First-principles data

In experiments on TaC (Fm-3m), the formation enthalpy is -146.5 kJ/mol, or -0.7592 eV/atom (298 K). We ran optB88-vdW on WC-type TaC (remark: doubtful: it includes the strain energy of another functional's geometry) and found that its formation energy is -0.33 eV/atom. We ran HSE06 on YNi2Si2 (P4/nmm) and found that its formation energy is -0.89 eV/atom. We ran SevenNet-l3i5 (machine-learned potential) on Ba4AgAuO4F2 (C2/m) and found that its formation energy is -2.32 eV/atom. When NbCu2 (Fd-3m) is calculated with HSE06 (remark: doubtful: it includes the strain energy of another functional's geometry), the formation energy is 0.16 eV/atom. We ran r2SCAN on Ba2CuZn4Ge3 (P-4m2) and found that its formation energy is -0.36 eV/atom. When tetragonal Cr2B is calculated with r2SCAN, the formation energy is -0.22 eV/atom. We ran TPSS on RuIrNi4Al2C (P4mm) (1:1 superlattice) (remark: doubtful: it includes the strain energy of another functional's geometry) and found that its formation energy is -0.31 eV/atom. We ran PBEsol on Mo2BC2 (Imm2) and found that its formation energy is 0.17 eV/atom. When YNi2In (Pmma) is calculated with r2SCAN, the formation energy is -0.47 eV/atom. When CdY3Al2 (P4/mmm) is calculated with r2SCAN, the formation energy is -0.45 eV/atom. When Hf3Zr3Ge2N (P-31m) (2:2 superlattice) is calculated with PBEsol, the formation energy is -0.52 eV/atom. When TiPtSi2 (Cmcm) is calculated with SevenNet-0 (machine-learned potential) (remark: doubtful: it relaxed to a cell whose proportions differ from the given one's by over 8%), the formation energy is -0.63 eV/atom. We ran SevenNet-l3i5 (machine-learned potential) on Co2Al2Ga (P-3m1) and found that its formation energy is -0.49 eV/atom. When Cu5Au5Sn2 (P2) (1:1 superlattice) is calculated with SevenNet-0 (machine-learned potential), the formation energy is -0.02 eV/atom. As measured, AgInSe2 (I-42d) has a formation enthalpy of -241.8 kJ/mol. When AgInSe2 (R-3m) is calculated with RPA@r2SCAN (remark: doubtful: it includes the strain energy of another functional's geometry), the formation energy is -0.43 eV/atom. When YLuTa2N4 (P-3m1) (1:1 superlattice) is calculated with r2SCAN, the formation energy is -1.71 eV/atom. When Y2PdPb (P21/m) is calculated with PET-OMAD-S (machine-learned potential), the formation energy is -0.75 eV/atom. When hexagonal FeGe (P6/mmm) is calculated with r2SCAN (remark: doubtful), the formation energy is -0.01 eV/atom. When LaYMnRh2 (Pmmn) (2:2 superlattice) is calculated with BEEF-vdW (remark: doubtful: it includes the strain energy of another functional's geometry), the formation energy is -0.58 eV/atom. We ran PBEsol on BaMg2Co (Cmcm) and found that its formation energy is 0.16 eV/atom. We ran r2SCAN on CoInSn (P4/nbm) (2:2 superlattice) and found that its formation energy is 0.08 eV/atom. We ran MACE-MPA-0 (machine-learned potential) on ScTi2Co (P21/m) and found that its formation energy is -0.19 eV/atom. When Nb3TaTiMo2 (R3m) (1:1 superlattice) is calculated with r2SCAN+D3(BJ), the formation energy is -0.08 eV/atom. When ZnSnGePAs (P1) is calculated with rSCAN (remark: doubtful: it includes the strain energy of another functional's geometry), the formation energy is -0.06 eV/atom. When TaPd5 (C2/m) is calculated with r2SCAN, the formation energy is -0.40 eV/atom. We ran r2SCAN on Sc2RuLi (Fm-3m) and found that its formation energy is -0.36 eV/atom. When Au4In4BiSb (P-3m1) (1 + 1 superlattice) is calculated with r2SCAN, the formation energy is -0.14 eV/atom. We ran r2SCAN on Cu2TlInSe4 (P2221) (2:2 superlattice) and found that its formation energy is -0.43 eV/atom. When TaNbCo3Ru (P2/c) (2:2 superlattice) is calculated with PET-OMat-S (machine-learned potential), the formation energy is -0.16 eV/atom. We ran r2SCAN on PdPtIn3Ga (Cmme) (1:1 superlattice) and found that its formation energy is -0.50 eV/atom. We ran AM05 on PbCdSTe (R3m) (remark: doubtful: it includes the strain energy of another functional's geometry) and found that its formation energy is -0.35 eV/atom. We ran r2SCAN-L on Ir3Ge2 (P-3m1) (remark: doubtful: it includes the strain energy of another functional's geometry) and found that its formation energy is -0.13 eV/atom.